DFT results

1. amorphous InGaZnO4 of low density (5.24 g/cm³), O atom (neighbours Ga at 1.84 Å (which has 4 O), Ga at 1.96 Å (5 O), In at 2.11 Å (5 O); 2.43 Å from the defect) at an O vacancy (charge +2; the missing O was bonded to 1 In, 1 Ga and 1 Zn; nearest metals In at 2.5 Å, Zn at 2.7 Å, Ga at 2.8 Å, Zn at 3.0 Å and In at 3.1 Å): LAK with a full core hole on r²SCAN geometries (remark: such values missed their lab check; a learned potential made the glass) shift of the onset of the O K-edge absorption (relative to the same atom without the defect) -0.29 eV, shift of the centroid of the O K-edge absorption (relative to the same atom without the defect) -0.09 eV